Computed values

| compound | case | functional | remark | -1/-2 trap level above the In0.5Ga0.5As valence band edge [eV] |
|---|---|---|---|---|
| In on Al's site near the interface of Al2O3 on As-terminated In0.5Ga0.5As(001) | 5.1 Å into amorphous Al2O3 from interface 1, the upper As-terminated In0.5Ga0.5As(001) face against Al2O3, site bonded to 5 O | HISS | one site in one model; a metastable level in HSE06; includes a wider rearrangement of the stack; not converged with the cell's size; the same calculation in HSE06 missed its lab check | 0.51 |